{"compound": "Mn replacing Mo at the coincidence heterointerface of the tetragonal polymorph of MoSi2, (110) face, and the Ti-terminated (111) face of TiN", "system": "one solute atom per 0.71 nm², matched at 4:9 surface cells, rotated by 0.1°, TiN strained by 0.9% and 0.6%", "method": "DFT-r2SCAN", "remark": "not checked against measurements; an idealized interface, with no sites tried inside the TiN; the conductor would break within itself first", "free-surface segregation energy from a substitutional site in bulk MoSi2 (negative if bound), solute on the MoSi2 fracture surface [eV]": -1.39}